DFT results

[BEEF-vdW on rev-vdW-DF2 geometries] bare W(110) surface, ordered monolayer of the phosphonic acid C4H11O3P (R-PO(OH)2 → RPO3H* + ½ H2, R = butyl) (remark: not checked against measurements; a small difference, which magnifies errors): ΔE_rxn per additional molecule for a coverage change from 3.54 to 4.04 nm⁻² (exothermic if negative) = -2.2 eV, ΔE_rxn per additional molecule for a coverage change from 4.04 to 4.72 nm⁻² (exothermic if negative) = -3.0 eV
[rev-vdW-DF2] bare Cu2O(111), ordered monolayer of the carboxylic acid C7H6O2 (R-COOH → RCOO* + H*, R = phenyl, H* on a surface anion) (remark: not checked against measurements; a non-stoichiometric surface may be more stable; a small difference, which magnifies errors; at one density or more, not every molecule is bonded to the surface; at one density or more, protons moved, so the layer isn't quite the equation's product; at one density or more, includes a rearrangement of the surface): ΔE_rxn per additional molecule for a coverage change from 3.23 to 4.84 nm⁻² (exothermic if negative) = -1.1 eV
[r2SCAN+rVV10] clean Mo(110) surface, inhibitor layer of 1,3-dimethylimidazol-2-ylidene (bound by IMe → C5H7N2* + ½ H2), 1.54 nm² periodic slab model (remark: this method missed its lab check on layers' densities and losses): incremental reaction energy per molecule from 0 to 0.7 molecules per nm² = -3.37 eV, incremental reaction energy per molecule from 0.7 to 1.3 molecules per nm² = -3.13 eV, incremental reaction energy per molecule from 1.3 to 2 molecules per nm² = -2.66 eV, incremental reaction energy per molecule from 2 to 2.6 molecules per nm² = -2.03 eV, incremental reaction energy per molecule from 2.6 to 3.3 molecules per nm² = -0.51 eV
[RPBE//r2SCAN+rVV10] bare TiN(100) surface, inhibitor layer of butylphosphonic acid (bound by BuPO3H2 → PC4H10O3* + ½ H2), 1.78 nm² periodic slab model (remark: r2SCAN+rVV10 missed its lab check on layers' densities and losses; its electronic state is in doubt): incremental reaction energy per molecule from 3.9 to 4.5 molecules per nm² = -0.33 eV, incremental reaction energy per molecule from 4.5 to 5 molecules per nm² = 0.56 eV, incremental reaction energy per molecule from 5 to 5.6 molecules per nm² = 0.44 eV, incremental reaction energy per molecule from 5.6 to 6.2 molecules per nm² = 10.88 eV
[optB88-vdW//r2SCAN+rVV10] OH-terminated amorphous Al2O3 (7.2 OH nm⁻²), inhibitor layer of hexamethyldisilazane (bound by SiMe3(NHSiMe3) + H* → SiC3H9* + SiC3H11N), 1.11 nm² periodic slab model (remark: r2SCAN+rVV10 missed its lab check on layers' densities and losses; one patch of a glass that a learned potential made; the slab has a lower form; this layer may not form): incremental reaction energy per molecule from 0 to 0.9 molecules per nm² = -0.97 eV, incremental reaction energy per molecule from 0.9 to 1.8 molecules per nm² = -1.00 eV, incremental reaction energy per molecule from 1.8 to 2.7 molecules per nm² = -0.89 eV, incremental reaction energy per molecule from 2.7 to 3.6 molecules per nm² = -0.20 eV
[BEEF-vdW on rev-vdW-DF2 geometries] bare Ru(0001) surface, ordered monolayer of the thiol C12H23F3S (R-SH → RS* + ½ H2, R = 12,12,12-trifluorododecyl) (remark: not checked against measurements; a small difference, which magnifies errors): ΔE_rxn per additional molecule for a coverage change from 3.17 to 3.97 nm⁻² (exothermic if negative) = -2.7 eV, ΔE_rxn per additional molecule for a coverage change from 3.97 to 4.54 nm⁻² (exothermic if negative) = -2.0 eV
[ωB97M-V//r2SCAN+rVV10] fluorine-functionalized amorphous HfO2 at a coverage of 6.7 F/nm², inhibitor layer of (dimethylamino)trimethylsilane (bound by SiMe3(NMe2) + F* → C2H6N* + SiC3H9F), 1.19 nm² periodic slab model (remark: r2SCAN+rVV10 missed its lab check on layers' densities and losses; one patch of a glass that a learned potential made; the slab has a lower form; this layer may not form): incremental reaction energy per molecule from 0 to 0.8 molecules per nm² = -0.39 eV, incremental reaction energy per molecule from 0.8 to 1.7 molecules per nm² = -0.14 eV
[optB88-vdW on rev-vdW-DF2 geometries] α-cristobalite SiO2(101) with 4.9 single silanols per nm², ordered monolayer of the silanetriol C7H10O3Si (O-H* + R-Si(OH)3 → O-Si(OH)2R* + H2O, R = benzyl) (remark: not checked against measurements; the silanes aren't cross-linked; a small difference, which magnifies errors): ΔE_rxn per additional molecule for a coverage change from 2.45 to 4.90 nm⁻² (exothermic if negative) = -1.0 eV
[optB88-vdW//r2SCAN+rVV10] bare C54-phase TiSi2(001), inhibitor layer of acetic acid (bound by AcOH → C2H3O2* + H*), 1.57 nm² periodic slab model (remark: r2SCAN+rVV10 missed its lab check on layers' densities and losses; the slab has a lower form): incremental reaction energy per molecule from 0 to 0.6 molecules per nm² = -2.54 eV, incremental reaction energy per molecule from 0.6 to 1.3 molecules per nm² = -2.53 eV, incremental reaction energy per molecule from 1.3 to 1.9 molecules per nm² = -2.29 eV, incremental reaction energy per molecule from 1.9 to 2.6 molecules per nm² = -1.95 eV, incremental reaction energy per molecule from 2.6 to 3.2 molecules per nm² = -2.26 eV, incremental reaction energy per molecule from 3.2 to 3.8 molecules per nm² = -1.12 eV
[optB88-vdW on rev-vdW-DF2 geometries] anatase-type TiO2 with a clean exposed (101) plane, ordered monolayer of the phosphonic acid C18H39O3P (R-PO(OH)2 → RPO3H* + H*, R = octadecyl, H* on a surface anion) (remark: not checked against measurements; a small difference, which magnifies errors; at one density or more, protons moved, so the layer isn't quite the equation's product): ΔE_rxn per additional molecule for a coverage change from 3.45 to 5.17 nm⁻² (exothermic if negative) = -3.7 eV
[rev-vdW-DF2] bare Cu(111), ordered monolayer of the sulfonic acid C6H6O3S (R-SO3H → RSO3* + ½ H2, R = phenyl) (remark: not checked against measurements; a small difference, which magnifies errors): ΔE_rxn per additional molecule for a coverage change from 3.64 to 4.55 nm⁻² (exothermic if negative) = -1.8 eV, ΔE_rxn per additional molecule for a coverage change from 4.55 to 5.21 nm⁻² (exothermic if negative) = 2.9 eV
[HSE06-D3(BJ)//r2SCAN+rVV10] amorphous WO3 surface bearing 4.1 OH groups per square nanometer, a model of the native oxide on W metal, inhibitor layer of (dimethylamino)trimethylsilane (bound by SiMe3(NMe2) + H* → SiC3H9* + C2H7N), 1.46 nm² periodic slab model (remark: r2SCAN+rVV10 missed its lab check on layers' densities and losses; one patch of a glass that a learned potential made; sensitive to the site): incremental reaction energy per molecule from 0 to 0.7 molecules per nm² = -1.36 eV, incremental reaction energy per molecule from 0.7 to 1.4 molecules per nm² = -1.22 eV, incremental reaction energy per molecule from 1.4 to 2 molecules per nm² = -1.14 eV, incremental reaction energy per molecule from 2 to 2.7 molecules per nm² = -0.53 eV, incremental reaction energy per molecule from 2.7 to 3.4 molecules per nm² = 0.88 eV